DFT results

## lutetium monosilicide (space group #63), off-center substitutional Cl at the Lu site
GGA-PBEsol results
remark: not checked against measurements
ΔE_f relative to the most stable Cl site (Lu-rich limit set by E_f = 0 for a native defect): 6.17 eV
ΔE_f relative to the most stable Cl site (Si-rich limit set by E_f = 0 for a native defect): 0.00 eV
E_f − E_f,min for Cl sites at mid-range chemical potentials: 2.63 eV

## CHNH2(ads) → CHNH(ads) + H(ads) on the Cu(111) surface
RPBE//rev-vdW-DF2 results
remark: not checked against measurements
ΔE of reaction with adsorbates at infinite separation: 0.28 eV

## amorphous InGaZnO4 of low density (5.24 g/cm³), Ga atom (bonded to 4 O; 2.57 Å from the defect) at interstitial H (charge -1; as a hydroxyl; nearest metals Ga at 2.6 Å, In at 2.7 Å, In at 2.7 Å, In at 2.9 Å and Zn at 3.0 Å)
LAK on r2SCAN geometries results
remark: such values missed their lab check; a learned potential made the glass; metals trap two of the electrons, and in HSE06 such forms are almost never as stable as charge +1; includes a lasting rearrangement of the glass
⁷¹Ga quadrupole coupling constant (C_Q): -13.9 MHz

## gas-phase reaction SiH3F → SiH3 + F
PBE0-D3(BJ) results
BDE at 298 K: 600.8 kJ mol⁻¹
entropy of reaction, ΔS_rxn (T = 298 K, P = 1 bar): 137 J/(mol K)

## clean m-HfO2(-111), Si atom (in C3H9Si; bonded to 3 C, and to O of the surface) of reacted SiMe3(NHSiMe3) (split into C3H9Si (on O) and C3H10NSi (on Hf)), adsorption density 0.76 nm⁻²
HSE06 ΔSCF on r2SCAN+rVV10 geometries results
remark: its lab check passed, but had no case like this; other products may be lower
Si 2p3/2 binding energy (referenced to the vacuum level of the adsorbate-free surface, calibrated to one measured line): 106.19 eV

## diamond cubic Si (space group Fd-3m), N on Si's site next to Pt on Si's site, charge 0, spin 1/2, about C1 symmetry, nucleus: N with 3 Si at 1.88 Å and 1 Pt at 2.48 Å, part of the defect, 2.48 Å from the atom with the most spin
HSE results
remark: this charge is never the stable one
¹⁴N isotropic hyperfine coupling constant: -0.38 MHz
dipolar hyperfine coupling T of ¹⁴N (A∥ = A_iso + 2T): 0.93 MHz
C_Q(¹⁴N): -2.12 MHz
EFG asymmetry (V_xx − V_yy)/V_zz: 0.08
spin density integrated over the atom's Voronoi cell: 0.017 electrons
p contribution to the site's PAW-sphere spin magnetisation: 0.003 electrons

## Hf3Ni4Ge4 (space group #71), r²SCAN geometry, a < b < c setting
PBEsol + Boltzmann transport with a constant relaxation time results
remark: the same calculation in r2SCAN missed its lab check on Hall coefficients for a constant mean free path; so anisotropic that a polycrystal's value can lie far from the mean
weak-field ordinary Hall coefficient at 295 K with the magnetic field along the a axis: 41.7 ×10⁻¹⁰ m³/C
ordinary Hall effect (OHE) coefficient in a weak b-axis magnetic field at 295 K (negative for electrons): -0.875 ×10⁻¹⁰ m³/C
low-field ordinary Hall coeff. (295 K, B ∥ c, n-type negative): 47.7 ×10⁻¹⁰ m³/C
low-field ordinary Hall constant at 295 K, averaged over field directions (positive if hole-like): 29.5 ×10⁻¹⁰ m³/C

## the reaction NO* → N* + O* on Si-terminated NiSi2(111)
rev-vdW-DF2 results
remark: not checked against measurements; the surface itself rearranges
ΔE of reaction with adsorbates at infinite separation: -1.26 eV

## CH2CH(CH)O on Rh(211)
r2SCAN+rVV10//rev-vdW-DF2 results
remark: the same calculation in rev-vdW-DF2 missed its lab check; the slab's lower magnetic state isn't used
energy of formation from CH4(g), H2O(g) and H2(g): 3.00 eV

## bare Pnma-NiSi(010) (shortest cell edge along b), surface Ni atom (bonded to 4 Si, and to Cl of the adsorbate; 0.2 Å above the adsorbate-free surface's top heavy atom; one of 2 alike) beside intact adsorbed SiMeCl3, adsorption density 0.89 nm⁻²
r2SCAN on r2SCAN+rVV10 geometries results
remark: the thin slab distorts; the surface is metastable, as it has a lower form; at best metastable, as a reacted form is lower
Ni Bader charge (ground state): -0.31 e
Ni Bader charge (core-hole state, incl. hole charge): 0.05 e
initial-state Ni 2p3/2 CLS range over like atoms (max − min): 0.06 eV

## OH adsorbed on amorphous Si3N4 with 4.3 NH2 and 4.3 NH per nm², coverage 0.86 per nm², intact
r2SCAN+rVV10 results
remark: one small patch, and a learned potential made the glass; the surface is metastable, as it has a lower form; a bond of the surface opens
deformation energy of the surface: 3.65 eV
adsorbate deformation energy: 0.00 eV
interaction energy of the deformed adsorbate and surface: -6.56 eV
non-local van der Waals contribution to the adsorption energy: -0.12 eV
change in zero-point energy upon adsorption: 0.16 eV
highest harmonic vibrational frequency of the adsorbate: 3656 1/cm

## trivalent Si center back-bonded to two Si atoms and one O atom near the Si(001)/HfO2 interface, 0.4 Å into the Si from interface 1, the upper (001) face of Si against HfO2, total charge 0, reaction: Si• + HF → Si-F + H
r2SCAN+rVV10 + transition-state theory with a kT/h prefactor results
remark: one path at one site in one model; the released atom ends up bonded, not free; an end point may not be fully relaxed; more than one step, with one saddle converged; the reactants have a lower arrangement; not checked against measurements
log10 of the zero-point-energy-corrected forward reaction frequency in Hz (s⁻¹) at 125 °C: 10.4
log10 of the zero-point-energy-corrected forward reaction frequency in Hz (s⁻¹) at 400 °C: 11.6

## corundum (aluminum oxide), migration of the S_O–Vac_O pair, path: the lowest for long-range travel, charge +2
r²SCAN results
remark: a rival form or path lies close; not checked against measurements
lowest eigenvalue of the saddle-point elastic dipole tensor relative to the orientation-averaged ground state (positive for lattice expansion): -5.3 eV
ΔP_2 (ΔP_1 ≤ ΔP_2 ≤ ΔP_3), principal values of the saddle-point elastic dipole minus the orientation-averaged ground-state dipole, positive = expansive: 11.5 eV
highest principal value of the activation elastic dipole tensor (saddle point minus orientation-averaged ground state, positive for expansion): 14.3 eV

## dissociation of Ir(CO)⁺ into Ir and CO⁺ in the gas phase
ωB97M-V//ωB97X-D3(BJ) results
remark: not checked against measurements
D(0 K): 8.29 eV

## gas-phase reaction BH2(OiPr) → BH2 + OiPr
CCSD(T)//PBE0-D3(BJ) results
remark: not checked against measurements
BDE at 298 K: 594.7 kJ mol⁻¹

## the reaction CCN* → C2* + N* on Al/Sc-terminated Al3Sc(111)
harmonic transition-state theory on optB88-vdW//rev-vdW-DF2 results
remark: the same calculation in rev-vdW-DF2 missed its lab check on barriers; the surface itself rearranges
log10(k_f/s⁻¹) at 200 °C: 5.1
log10(k_f/s⁻¹) at 300 °C: 6.5
log10(k_f/s⁻¹) at 400 °C: 7.5
log10 of the backward rate constant in site⁻¹ s⁻¹ at 300 °C and unit coverages: 1.2

## rock-salt MgO with 4 Be for Mg in 16 formula units, one quasi-random cell, (111) film at +2% biaxial strain, space group P1, pseudocubic axes a ≤ b ≤ c
r2SCAN+rVV10 results
remark: this method missed its lab check; for one orientation of the dopants; r2SCAN+rVV10 missed a lab check of how strain shifts anatase's soft mode
a-axis soft-mode frequency: 384 1/cm
soft-mode frequency ω_s in the b direction: 273 1/cm
polar soft-mode frequency ω_SM along c: 433 1/cm
soft-mode share of the a-axis lattice permittivity: 0.09
soft-mode share of the b-axis lattice permittivity: 0.07
soft-mode fraction of the ionic dielectric constant along c: 0.11

## amorphous Ga-Zn-O with Ga:Zn = 2:1, Zn atom (neighbours O at 1.91, 1.94, 1.97 and 2.02 Å; nearest metal Ga at 2.97 Å; 4.32 Å from the defect) at an O vacancy (charge +1; the missing O was bonded to 2 Ga and 1 Zn; nearest metals Ga at 1.8 Å, Zn at 2.4 Å, Ga at 3.0 Å, Ga at 3.1 Å and Ga at 3.2 Å)
LAK on r2SCAN geometries results
remark: a learned potential made the glass; this form is never the stable one in HSE06
integrated s spin density within the atom's PAW sphere: 0.002 electrons
p spin population ρ_p inside the atom's PAW sphere: 0.002 electrons
d-orbital spin population in the atom's PAW sphere: 0.002 electrons

## a-SiO2 slab with 4.1 surface OH per nm², reaction [C4H7O2]* + Ru(EtCp)2 → EtCp* + [C4H7O2]Ru(EtCp) (Ru(EtCp)2 = bis(ethylcyclopentadienyl)ruthenium) at a full inhibitor layer of butanoic acid (bound by nPrCOOH + OH* → C4H7O2* + H2O; 3.4 per nm²), 1.45 nm² surface unit cell
rev-vdW-DF2//r2SCAN+rVV10 results
remark: not checked against measurements; one patch of a glass that a learned potential made; the by-product is still bonded; the slab has a lower form
energy of reaction for forming the intermediate from isolated reactants (by-product not yet released): 2.17 eV

## wurtzite Al0.83Sc0.17N alloyed with Y at 2.08% of the cation sites, zero stress, one Al39Sc8YN48 special quasirandom structure (SQS)
r2SCAN+rVV10 results
remark: this method missed its lab check
ordinary component of the high-frequency dielectric tensor, E ⊥ c: 4.67
out-of-plane optical dielectric constant (parallel to c): 4.86

## the gas-phase dissociation isoprene → CH3C(CH2)CCH2 + H, parent molecule: 2-methyl-1,3-butadiene
B2GP-PLYP-D3(BJ)//ωB97X-D3(BJ) results
remark: not checked against measurements
0 K bond dissociation energy: 4.25 eV

## the gas-phase ion-pair formation e⁻ + SiS2 → SiS⁺ + S⁻ + e⁻
r2SCAN-D4//ωB97X-D3(BJ) results
remark: not checked against measurements
0 K thermochemical limit for the reaction: 11.95 eV

## boron-doped germanium (Fd-3m) with a substitutional dopant concentration of 8.1×10²⁰ cm⁻³ (1.85 at.%), neutral dopants arranged periodically, fixed undoped r2SCAN cell, without spin-orbit interaction, E_c evaluated at L
HSE06 on r2SCAN geometries results
remark: not checked against measurements
undoped-host Γ-valley offset E_Γ − E_c: -0.035 eV
dopant-induced change in the offset of the zone-center conduction valley from the band edge: -0.006 eV
undoped-host conduction valley offset from the CBM at 0.81 along Γ→X: 0.318 eV
change with doping in the height above the conduction band edge of the valley lying 0.81 of the way from Γ to X: 0.007 eV

## polar orthorhombic (Pca21) HfO2 with Gd on 12.5% of the cation sites, Ge on 6.25% of the cation sites and compensating vacancies on 3.12% of the O sites, stress-free, one quasi-random Hf26Gd4Ge2O62 cell
HSE results
remark: not checked against measurements
a: 5.256 angstrom
lattice parameter b: 5.099 angstrom
lattice parameter c: 5.118 angstrom